Simulation summary

Sr3ZnTa2O9 (strontium zinc tantalum oxide) [P-3m1], (10-11) facet; r²SCAN; surface formation energy 1.16 J m⁻²
(11-22) alpha-MnTe surface; r²SCAN (remark: may be polar); surface formation energy 0.71 J m⁻²
BaBe2N2 (barium beryllium nitride) [I4/mcm], (103) facet; r²SCAN; surface formation energy 0.96 J m⁻²
(010) Cu2HgGeSeS3 surface [Cm]; r²SCAN; surface formation energy 0.51 J m⁻²